compound, case, method, remark, result
S vacancy near the interface of amorphous SiO2 on monolayer MoS2, "1.5 Å into the monolayer MoS2 from interface 2, at a site bonded to 3 Mo, Fermi level at the VBM of monolayer MoS2, against orthorhombic S8", HSE06+D3(BJ), one site in one model; not converged with the cell's size; not checked against measurements, formation energy (charge 0) 3.38 eV; formation energy (charge -2) 6.94 eV
clean tantalum (110) surface, "ordered monolayer of the phosphonic acid C4H11O3P (R-PO(OH)2 → RPO3H* + ½ H2, R = butyl), 3.72 molecules/nm², 2 per cell", rev-vdW-DF2, -, number of gauche bonds in the tails 0 per cell; mean number of bonds to the surface 3 per molecule; mean bond length from the molecule's O to the surface's Ta 2.25 Å